{"compound": "half-Heusler ZrRhSb", "system": "(110) face", "method": "r2SCAN+rVV10", "IP [eV]": 4.15}
{"compound": "half-Heusler lithium zinc antimonide", "system": "(110) face", "method": "r2SCAN+rVV10", "IP [eV]": 3.97}